DFT results

When the reaction Al(CH3CH(CH2)CH3)F2* → AlF2* + CH3CH(CH2)CH3* on Al-terminated Ni2Al3(10-11) is calculated with rev-vdW-DF2 (remark: this method missed its lab check), the energy barrier for the surface reaction from the adsorbed initial state is 0.65 eV and the transition-state energy referenced to the vapor-phase reactant is -1.79 eV.

We ran RPBE//rev-vdW-DF2 on the reaction Al(CH2CHCH2)Cl* → AlCl* + CH2CHCH2* on Al-terminated NiAl(100) (remark: the saddle has no imaginary mode on a rigid slab; the barrier may be too low, as DFT didn't follow the whole path) and found that its energy barrier for the surface reaction from the adsorbed initial state is 0.49 eV.